Within HSE06, an interstitial C defect in the near-interface region of a SiO2/4H-SiC(1-100) stack (0.1 Å into the amorphous SiO2 from interface 1, bonded to 1 C + 1 O + 1 Si at charge +2, bonded to 1 C + 3 Si at charge -2) (remark: one site in one model; a metastable level; this method missed its lab check) is found to have a trap energy E_T − E_V for the +2/+1 transition, with E_V of 4H-SiC of 1.02 eV, an energy of the 4H-SiC CBM above the +2/+1 transition level of 2.12 eV, a thermodynamic transition level ε(+2/+1) relative to the valence band maximum of amorphous SiO2 of 3.17 eV and a depth of the (+2/+1) defect level below the conduction band edge of amorphous SiO2 of 4.30 eV.